DFT-PBEsol gives a (110) slab of CoTi (Pm-3m) (4.2 Å thin film) (remark: doubtful) an E<sub>vac</sub> − E<sub>F</sub> of 4.10 eV. DFT-PBE gives a (100) slab of PdNiGe (P4/nmm) (5.5 Å thin film) an E<sub>vac</sub> − E<sub>F</sub> of 4.58 eV. DFT-PBE predicts that a two-dimensional structure of Zr<sub>4</sub>S<sub>4</sub>Te<sub>3</sub>Se (remark: doubtful) has an E<sub>vac</sub> − E<sub>F</sub> of 4.79 eV. DFT-r2SCAN predicts that a thin (100)-oriented layer of Ni<sub>2</sub>GeSi (film thickness ~9 Å) has an E<sub>vac</sub> − E<sub>F</sub> of 4.71 eV.